* ZnO (P63mc) with V on 6.25% of the Zn sites (2.6×10²¹ cm⁻³), periodic array of neutral dopants, at the undoped r2SCAN lattice, no spin-orbit coupling: r2SCAN (remark: not checked against measurements) centroid of the lowest majority-spin V d-derived conduction-band level above the VBM 1.37 eV, bottom of the lowest majority-spin V d level in the conduction band, above the valence band edge 1.31 eV, top of the lowest spin-majority V d-derived band in the CB, measured from the VBM 1.47 eV, occupancy f of the lowest V-d level in the CB (majority spin) 100 %, V-projected weight of the lowest spin-majority V d state in the conduction band 81 %